Calculated properties

amorphous ternary oxide containing gallium and zinc in a mole ratio of 1 to 1, Ga atom (bonded to 4 O; 2.70 Å from the defect) at an O vacancy holding two H (charge 0; as two H on metals; the missing O was bonded to 2 Ga and 2 Zn; nearest metals Ga at 1.9 Å, Zn at 2.3 Å, Zn at 2.7 Å, Zn at 3.0 Å and Ga at 3.0 Å)
functional: r2SCAN
remark: such values missed their lab check; a learned potential made the glass
quadrupole coupling C_Q of ⁷¹Ga: 11.8 MHz
field-gradient asymmetry η: 0.59